First-principles data

Crystal  Space group  Method  ΔH$_{f}$ [eV/atom]
Pb$_{3}$Ge$_{2}$Si  P3m1  PET-OMAD-S (machine-learned potential)  0.33